DFT results

Formula & Symmetry & Case & Theory & Result \\
\hline
TaCu & P-6m2 & - & EAM (force field) & cell volume per atom 14 Å^3/atom \\
CoPt4Ni3Si8 & Pm & +1.6% uniaxial strain along [001] & DFT-PBE & average lateral strain -0.493 % \\